{"compound": "AlB2-type ScB2", "space_group": "P6/mmm, no. 191", "system": "r2SCAN structure", "method": "PBEsol + Boltzmann transport with a constant mean free path", "remark": "the same calculation in r2SCAN missed its lab check; a component's sign depends on the scattering that is assumed", "ordinary weak-field Hall coefficient at 295 K (negative if electron-like) (field along a) [×10⁻¹⁰ m³/C]": 0.093, "ordinary weak-field Hall coefficient at 295 K (negative if electron-like) (field along c) [×10⁻¹⁰ m³/C]": 0.096, "ordinary weak-field Hall coefficient at 295 K (negative if electron-like) (averaged over directions) [×10⁻¹⁰ m³/C]": 0.094}